Calculated properties

According to HSE, a P substitutional on O (P_O) in monoclinic HfO2 (P2_1/c) (at the O site with 3 Hf neighbors (average distance 2.08 Å), spin moment 1 μB in the +6 charge state and 0 μB in the +5 charge state, with the +5 charge state in a metastable structure) (remark: it has rearranged away from the named sites; one charge is never the lowest (negative U); an unsure charge correction; one vibration describes it poorly; such barriers missed their lab check, and real ones can be far lower) has a Marcus capture barrier (electron capture at charge +6) of 0.56 eV.

According to HISS, Cd at an interstitial site (Cd_i) in diamond cubic Si (total magnetic moment 1 μB for q = +1 and 0 μB for q = 0, metastable configuration at q = 0) (remark: one charge is never the lowest (negative U); such barriers missed their lab check, and real ones can be far lower) has a Marcus capture barrier (electron capture at charge +1) of 1.66 eV.

At the HSE level, the complex formed by a Si vacancy defect and an O vacancy defect (Vac_Si–Vac_O) in α-quartz SiO2 (total magnetic moment 0 μB for q = +2 and 1 μB for q = +1, metastable configuration at q = +2) (remark: a lower electronic state was found; it has rearranged away from the named sites; one charge is never the lowest (negative U); an unsure charge correction; other motions may carry the capture; the carrier changes its orbital on the way; one vibration describes it poorly; from an extrapolated curve; such barriers missed their lab check, and real ones can be far lower) shows a Marcus capture barrier (electron capture at charge +2) of 0.40 eV.